DFT results

AgHgTeF [Pmma, #51] by r2SCAN with the gap of HSE06, with independent particles -> maximum refractive index over all polarization directions at a wavelength of 1550 nm 2.99
Sc6Zr2O [C2/m] by r²SCAN -> cell volume per atom 21 Å³/atom
Nb4AlC2 [P63/mmc, #194], start: r²SCAN by G0W0 from r2SCAN -> inelastic lifetime τ of 2 eV electrons in the G0W0 approximation 10.5 fs, G0W0 electron inelastic mean free path at 2 eV 4.2 nm, quasihole lifetime at 2 eV from one-shot GW 7.8 fs, G0W0 hole inelastic mean free path at 2 eV 1.8 nm, G0W0 electron inelastic mean free path at 5 eV 0.6 nm
CaIn2P2 [P63/mmc] by G0W0 from r2SCAN -> p-type Fermi surface complexity factor N_v*K* from G0W0 2.6, m_h* (G0W0, lightest direction) 0.10 m0, G0W0 hole effective mass along the heaviest direction 0.94 m0, assured Fermi surface complexity factor for holes from G0W0 2.6, assured valence-band density of states effective mass in the G0W0 approximation 0.46 m0
Cu3Ga3Te4Se2 [C2, #5] by r2SCAN+rVV10 -> shear modulus 29 GPa, E 75 GPa
Ta6Si5 [Ibam] by phonons alone in r2SCAN, at 300 K -> electron λ_mfp (300 K, r2SCAN) 2.6 nm
Ba2HfTiO6 [P4mm, #99], (001) facet by r²SCAN (remark: may be polar) -> γ_surf 1.3 J/m2
Ni3Pt2B2 [C2/c] by r²SCAN -> ρ 13.07 g/cm³, E_hull (compound itself excluded from the hull) 54 meV/atom, cohesive energy 5.58 eV per atom, D(E_F) 0.38 per eV per atom
LaP2 [Cc] by phonons at Γ and the response to a field (r2SCAN) -> static relative permittivity supplied to AMSET 22.4, effective PO phonon energy ħω_PO 28 meV
Sr2CuF6 [Cmce, #64] by Boltzmann equation in the hybrid HSE06 -> coherence fraction κ_C/κ_L at room temperature (HSE06, BTE) 16.42 %, HSE06 average phonon linewidth-to-frequency ratio at room temperature 4.7 %
Fe5Al2Si [I4/mmm, #139] by r²SCAN -> cell volume per atom 12 Å³/atom
MgGa2SiN4 [I-42m, #121] by r²SCAN -> shear modulus 111 GPa, E 280 GPa